Simulation summary

Ag2CuPO4 (P1, #1), [001] axis strained uniaxially by -1.6% | BEEF-vdW | direction-averaged hole mass m_h (harmonic mean): 2.615 m_e
K3SbO4 (P-43n, #218), under biaxial strain of -3% in the (001) plane | PBEsol (remark: doubtful) | direction-averaged hole mass m_h (harmonic mean): 4.820 m_e
K3Rb3H4F2 (C2) | BLYP+D3 | direction-averaged hole mass m_h (harmonic mean): 1.540 m_e
C4H8N2O2Se (P-1), +1% biaxial strain in the (010) plane | r2SCAN+D3(BJ)-ATM | direction-averaged hole mass m_h (harmonic mean): 4.085 m_e